A neutral vacancy on the O sublattice in MgO$_{6}$Pb$_{2}$Te (space group Fm$\bar{3}$m, cubic) was studied in DFT-HSE06, where its vacancy-induced change in total magnetic moment equals 0.00 μB.
A neutral vacancy on the Co sublattice in Co$_{6}$Fe (space group C2/m, monoclinic) was studied in DFT-r2SCAN, where its vacancy-induced change in total magnetic moment equals -1.83 μB.
Within DFT-r2SCAN, a neutral vacancy on the S sublattice in CdMg$_{2}$S$_{3}$ (space group Cmc2$_{1}$, orthorhombic) is found to have a vacancy-induced change in total magnetic moment of 0.00 μB.
A neutral vacancy on the O sublattice in Ag$_{2}$GaInO$_{4}$ (space group P2/m, monoclinic) was studied in DFT-r2SCAN, where its vacancy-induced change in total magnetic moment equals 0.00 μB.
Within DFT-r2SCAN, a neutral vacancy on the Co sublattice in D019 Co$_{3}$Pt is found to have a vacancy-induced change in total magnetic moment of -1.05 μB.
A neutral vacancy on the S sublattice in AgBaHoS$_{3}$ (space group C2/m, monoclinic) was studied in HSE06+D3 (remark: 4f moments left out), where its vacancy-induced change in total magnetic moment equals 0.00 μB.
Within r2SCAN+rVV10, a neutral vacancy on the Mg sublattice in cubic Mg$_{3}$Sb$_{2}$ is found to have a vacancy-induced change in total magnetic moment of 1.37 μB.
A neutral O vacancy in Y4Al2O9 (space group P21/c) was studied in DFT-HSE06, where its vacancy-induced change in total magnetic moment equals 0.00 μB.
A neutral N vacancy in Na3BN2 (space group P21/c) was studied in DFT-r2SCAN, where its vacancy-induced change in total magnetic moment equals 0.00 μB.
Within DFT-r2SCAN, a neutral vacancy on the N sublattice in beta-GeN$_{2}$Sr$_{2}$ is found to have a vacancy-induced change in total magnetic moment of 0.00 μB.
A neutral vacancy on the O sublattice in CrFeO$_{6}$Y$_{2}$ (space group P2$_{1}$/c, monoclinic) was studied in r2SCAN+U, where its vacancy-induced change in total magnetic moment equals -2 μB.
A neutral vacancy on the Si sublattice in zircon (O$_{4}$SiZr) was studied in DFT-r2SCAN, where its vacancy-induced change in total magnetic moment equals 0.00 μB.